Q: What does HISS give for V_O + H near the interface of a-HfO₂ on a-InGaZn₄O₇ (distance from interface 1 into the amorphous InGaZn₄O₇: 1.8 Å) (remark: one site in one model; the glass itself may hold the carrier; the passivant doesn't stay bonded at the defect; includes a wider rearrangement of the stack; the same calculation in HSE06 missed its lab check)?
A: The (+3/+1) charge transition level above the a-InGaZn₄O₇ VBM is 3.36 eV.

Task: estimate the HISS result for O vacancy near the amorphous Al₂O₃/amorphous InGaZn₄O₇ interface (distance from interface 1 into the amorphous InGaZn₄O₇: 6.4 Å) (remark: one site in one model; a metastable level in HSE06; the same calculation in HSE06 missed its lab check).
Answer: (+1/0) charge transition level above the a-InGaZn₄O₇ VBM 2.29 eV